Computed values

When an O atom (neighbours Zn at 1.87 Å (which has 4 O), Zn at 1.91 Å (4 O), In at 2.03 Å (5 O); 3.4 Å from the defect) at an O vacancy holding one H (charge -1; as H on metal; the missing O was bonded to 2 In and 2 Zn; nearest metals Zn at 2.0 Å, In at 2.1 Å, In at 2.3 Å, Zn at 2.4 Å and Ga at 2.7 Å) in In-Ga-Zn oxide (amorphous, 2:1:2 metal atomic ratio) is calculated with r2SCAN ΔSCF (remark: not checked against measurements; a learned potential made the glass; it may ionize in a larger cell; metals trap two of the electrons, and in HSE06 such forms are almost never as stable as charge +1; without the cell's charged background, about 0.2 eV higher per unit of positive charge), the O 1s chemical shift in binding energy, referenced to the average of all O sites in the defect-free film is -0.60 eV.
When a shorted MIM structure with TiN(001) plates and a (001)-oriented P4mm PbTiO$_3$ insulator (17 cation planes thick, ending in TiO2, rock-salt TiN strained to fit the film, abrupt single-domain model, at the interface that the polarization points away from) is calculated with r2SCAN+rVV10 (remark: not checked against measurements; the electrode is strained by up to 8.1%), the surface density of atomic contacts between the film's titanium and the electrode's titanium is 26.6 per nm², the shortest Ti(film)–Ti(electrode) distance is 3.04 Å and the average Ti(film)–Ti(electrode) contact distance is 3.04 Å.
When the etch step (*Si)SiHF2 → *SiH + SiF2(g) (SiF2 leaving) on Si(111) with one H on each top Si atom (1.15 nm² cell) is calculated with RPBE//r2SCAN+rVV10 (remark: r2SCAN+rVV10 missed its lab check on barriers), the E$_a$ is 2.17 eV and the activation energy of the reverse reaction, measured from the adsorbed products is 0.90 eV.
When gaseous WMe6 (name: hexamethyltungsten) is calculated with B2GP-PLYP-D3(BJ)//ωB97X-D3(BJ) (remark: not checked against measurements), the IE_v is 8.63 eV, the IP_ad (cation rearranges during geometry optimization) is 6.04 eV, the electron affinity at the fixed neutral geometry is 0.98 eV, the electron affinity (adiabatic) is 1.49 eV and the anion vertical detachment energy is 1.63 eV.
We ran HISS on oxygen vacancy in 1:1:2 amorphous In-Ga-Zn oxide (In:Ga:Zn cation ratio) (162-atom sample no. 4) (remark: a learned potential made the glass; not checked against measurements; corrected for the glass's own relaxation) and found that its migration energy for long-range transport measured from the global-minimum site, charge state +2 is 1.20 eV.
We ran harmonic transition-state theory on rev-vdW-DF2 on the reaction Ti(NH3)F* → Ti(NH2)(HF)* on N/Ti-terminated TiN(100) (remark: this method missed its lab check on barriers; only an estimate, as no saddle converged; a reactant or product has no intact minimum) and found that its lg(k$_{fwd}$/s⁻¹) at 200 °C is -4.3, its lg(k$_{fwd}$/s⁻¹) at 300 °C is -1.1 and its lg(k$_{fwd}$/s⁻¹) at 400 °C is 1.1.
When the point defect $\mathrm{Bi_{Zn}}$ in wurtzite zinc(II) oxide (charge +1, atom: O with 3 Zn at 1.99 to 2.01 Å and 1 Bi at 2.21 Å, 2.2 Å from the defect) is calculated with PBEsol ΔSCF on r2SCAN geometries (remark: such values missed their lab check), the change in oxygen 1s binding energy from its perfect-crystal value is 0.39 eV.
We ran transition-state theory on rev-vdW-DF2//r2SCAN+rVV10 on bis(tert-butylimido)bis(dimethylamido)molybdenum adsorbed on a full inhibitor layer of acetic acid (bound by AcOH → C2H3O* + O* + ½ H2; 3.9 per nm²) on bare (110) face of molybdenum (1.54 nm² cell) (remark: not checked against measurements; with estimated vibrations) and found that its Arrhenius activation energy E$_a$,des for desorption of the intact molecule, T = 250 °C is 0.71 eV, its 150 °C rate constant for desorption as the intact molecule, as log10(k/s⁻¹) is 11.2 and its 250 °C rate constant for desorption as the intact molecule, as log10(k/s⁻¹) is 12.8.
When B2 adsorbed on Ru(0001) is calculated with optB88-vdW//rev-vdW-DF2 (remark: the same calculation in rev-vdW-DF2 missed its lab check), the E$_f$ (vs. BH$_3$(g), H$_2$(g)) is -2.15 eV.
When the gas-phase dissociation PHCl2⁺ → PCl2 + H⁺ is calculated with ωB97M-V//ωB97X-D3(BJ) (remark: not checked against measurements), the ΔE$_{diss}$(0 K) is 6.87 eV.
We ran DFT (r2SCAN) on a free-standing (110) slab, 0.69 nm thick, of PtAl in P2$_1$3, no. 198 (12 atomic layers, both faces Al-terminated and cut 0.65 Å above the next Al/Pt layer) and found that its N(E$_F$) is 0.522 states/(eV atom).
When gaseous Ti(OMe) (name: methoxotitanium) is calculated with ωB97X-D3(BJ) (remark: a ground state's spin is unsure), the titanium–oxygen distance is 1.819 Å.
We ran r2SCAN+rVV10//rev-vdW-DF2 on Al(CH3)2ClI adsorbed on Al/Sc-terminated Al3Sc(111) (remark: the same calculation in rev-vdW-DF2 missed its lab check; some starts fell apart, so it may be short-lived) and found that its formation energy relative to Al(s), CH$_4$(g), HCl(g), HI(g) and H$_2$(g) is -2.84 eV.
We ran detailed balance with unit sticking on RPBE//rev-vdW-DF2 on SiBr2I2 adsorbed on Si-terminated HfSi(210) (axes b < c < a) (remark: the same calculation in rev-vdW-DF2 missed its lab check on binding energies; an adsorbate has partly split; some starts fell apart, so it may be short-lived) and found that its lg(k$_{des}$/s⁻¹) at T = 200 °C is 3.8, its lg(k$_{des}$/s⁻¹) at T = 300 °C is 6.0 and its lg(k$_{des}$/s⁻¹) at T = 400 °C is 7.5.
When gaseous Ti(OtBu)2 (name: bis(tert-butoxo)titanium) is calculated with ωB97X-D3(BJ), the E$_{ZPE}$ is 6.865 eV.
We ran transition-state theory on optB88-vdW//r2SCAN+rVV10 on the reaction HfCl4 → HfCl3* + Cl* at a full inhibitor layer of aniline (bound by aniline → C6H6N* + ½ H2; 3.9 per nm²) on bare (100) face of copper (1.01 nm² cell, gas at 10 Pa) (remark: not checked against measurements; the inhibitors move aside, over an unknown barrier; the top may be a constrained point on the way into the layer; with estimated vibrations) and found that its Arrhenius activation energy at 250 °C, relative to the adsorbed state is 0.90 eV, its lg(k/s⁻¹) for the reaction starting from the adsorbed state, 250 °C is 4.2, its decadic logarithm of the reverse reaction rate constant, k in s⁻¹, at 250 °C is 4.7 and its base-10 logarithm of the per-site forward rate in s⁻¹ at 250 °C, assuming no reverse reaction is -2.0.
When the polar Pca2₁ phase of Hf$_{0.5}$Zr$_{0.5}$O$_2$ with 6.25 cat.% Al and compensating vacancies on 1.56% of O sites ((001) film at -1% biaxial strain, one quasi-random Hf15Zr15Al2O63 cell, single domain, axis 1 the long one and 3 along the polarization as counted from fluorite) is calculated with DFT-PBEsol (remark: not checked against measurements), the e33 piezoelectric coefficient is -0.89 C m⁻², the e31 piezoelectric coefficient is -1.01 C m⁻², the e32 piezoelectric coefficient is -1.46 C m⁻², the e15 piezoelectric coefficient is -0.15 C m⁻² and the e24 piezoelectric coefficient is 1.00 C m⁻².
We ran RPBE on r2SCAN geometries on one impact of a neutral 5 eV F atom on fluorinated monoclinic HfO$_2$($\bar{1}$11) surface with 18.3 F atoms per nm² (incident along the normal, on a line that passes 1.14 Å from F 1.0 Å above the top and 1.30 Å from Hf 0.5 Å below the top, slab at 0 K, at the moment of the greatest force on the projectile) (remark: not checked against measurements; one trajectory, not a mean) and found that its potential energy referenced to the undisturbed surface and a distant projectile is 1.47 eV.
We ran CCSD(T)//ωB97X-D3(BJ) on the gas-phase dissociative electron attachment e⁻ + LaMe2(OH) → LaMe2 + OH⁻ (remark: not checked against measurements) and found that its thermochemical reaction threshold ΔE(0 K) is 3.55 eV.
When the reaction Al(CH3)2* → AlCH3* + CH3* (decomposition of an adsorbed fragment; the group's CH3 moves to a surface Ga atom that is three or more bonds from its site, and its Al atom bonds to a surface N atom that is two bonds from its site) at two bonded surface atoms (Ga-H and N-Al(CH3)2) on otherwise bare GaN(10$\bar{1}$0) (1.32 nm² cell) is calculated with r2SCAN+rVV10 (remark: not checked against measurements), the reaction energy (ΔE$_{rxn}$) is -0.55 eV.
When substitutional Pt at a site 1.8 Å below the Ir(100) surface is calculated with rev-vdW-DF2 (remark: the real surface reconstructs, unlike this one), the height of Pt relative to the top atomic plane of the clean surface is -1.85 Å, the Pt offset from the lattice site is 0.02 Å, the r(Pt–nearest Ir) is 2.68 Å, the AIM atomic charge q_Pt is -0.08 e and the maximum relaxation distance of any host atom is 0.03 Å.
We ran ωB97M-V/C-PCM//B3LYP-D4 on the aqueous cleavage of the Si-H bond of Si(SiH3)3-H (a cluster model of silicon) by two HF (3 further explicit waters, etchant at 1 mol/L, its parts already together, direct path with no adduct) (remark: this method missed its lab check; the change with temperature is unreliable) and found that its log10 k (Eyring, per bond, k in s⁻¹, 80 °C, 1 M preassociated etchant) is -5.5.
When Cl on O's site in amorphous In-Zn oxide (In:Zn = 1:2) (mean over sites, Fermi level at the conduction band minimum, against ½Cl2 and ½O2) is calculated with hybrid DFT (HSE06) (remark: a learned potential made the glass; not checked against measurements), the defect formation energy E^f[X^q] for q = +1 is 1.21 eV.
When cleavage of the Si–O bond of Si(CH$_3$)(OH)$_2$–OSiH$_3$, a molecular model of a low-κ organosilicate dielectric, by HF together with HCl in water (3 further explicit waters, etchant at 1 mol/L, its parts already together, associative path) is calculated with LC-ωPBE-D3(BJ)/SMD//B3LYP-D4 (remark: this method missed its lab check; the change with temperature is unreliable), the log10 k (Eyring, per bond, k in s⁻¹, 80 °C, 1 M preassociated etchant) is 1.9.